{"formula": "the gas-phase dissociative ionization e⁻ + BH3(PH3) → BH3 + PH3⁺ + 2 e⁻", "xc": "r2SCAN-D4//ωB97X-D3(BJ)", "remark": "not checked against measurements", "thermochemical threshold at 0 K [eV]": 10.80}
{"formula": "HfO2", "sg": "Pca21", "case": "diffusion of the Si(Hf)-V(Hf) complex, path: the lowest for long-range travel along one line, charge -4", "xc": "DFT (PBEsol)", "remark": "a rival form or path lies close; not checked against measurements", "activation volume for migration (positive when the barrier increases with pressure) [Å3]": -9.7, "∂E_m/∂ε_biax in the (001) plane, tensile strain positive [meV/%]": 249, "change in migration barrier per unit tensile strain, uniaxial stress along [100] [meV/%]": 51}
{"formula": "zinc-blende SiGe", "case": "nitrogen on the silicon site (N(Si)), an ordered alloy, charge 0, spin 1/2, about Td symmetry, nucleus: Ge with 1 N at 2.13 Å and 3 Si at 2.44 Å, with the most spin, mean of 4 alike", "xc": "r2SCAN on HSE06 geometries", "Voronoi spin population of the atom [electrons]": 0.092}
{"formula": "P substituting for Si at the coincidence interface of Si-terminated CoSi2(111) with N-terminated WC-type TaN(0001)", "case": "one solute atom per 0.86 nm², matched at 7:12 surface cells, rotated by 10.9°, TaN strained by -2.2% and -2.2%", "xc": "r2SCAN meta-GGA", "remark": "not checked against measurements; an idealized interface, with no sites tried inside the TaN; a lower structure may exist; the clean interface may be only metastable; the conductor would break within itself first; the fracture surfaces are metastable", "free-surface segregation energy (substitutional, bulk CoSi2 reference, solute on the CoSi2 fracture face, negative = binding) [eV]": -0.88}
{"formula": "reaction Mo((CH3)3CN)2(N(CH3)2)* → Mo((CH3)3CN)2* + N(CH3)2* on Mo(110)", "xc": "r2SCAN+rVV10//rev-vdW-DF2", "remark": "the same calculation in rev-vdW-DF2 missed its lab check", "activation energy from the adsorbed reactant [eV]": 0.47}
{"formula": "gas-phase dissociative ionization e⁻ + SeCl(NEtMe) → SeCl + NEtMe⁺ (rearranged) + 2 e⁻", "xc": "CCSD(T)//ωB97X-D3(BJ)", "remark": "not checked against measurements", "thermochemical threshold at 0 K [eV]": 7.61}
{"formula": "Ir(111)-(2×2)-O (θ = 1/4, fcc sites)", "case": "F atom (in C4F5; bonded to C; F-C 1.30 Å) of reacted hexafluorobutadiene (split into F (on Ir) and C4F5 (on Ir and O)), coverage 0.98 × 10¹⁴ cm⁻²", "xc": "r2SCAN ΔSCF on r2SCAN+rVV10 geometries", "remark": "its lab check passed, but had no case like this; other products may be lower", "F 1s XPS peak position on a Fermi-referenced binding-energy scale calibrated with one measured line [eV]": 686.64}
{"formula": "indium-doped SiGe (F-43m) with a dopant concentration of 2.2×10²⁰ atoms/cm³ (0.926% of the silicon replaced)", "case": "ordered alloy, periodically repeated neutral dopants, lattice constants fixed at the undoped r2SCAN values, no SOC", "xc": "LAK on r2SCAN geometries", "remark": "not checked against measurements", "Fermi-surface band velocity as a fraction of the undoped band's, corrected for folding by the dopant superlattice": 0.93, "Bloch character of the unfolded band at the Fermi energy [%]": 77, "fraction of the band's weight on indium at the Fermi surface [%]": 4.5, "site-projected band weight at the Fermi surface (replaced atom, before doping) [%]": 0.4}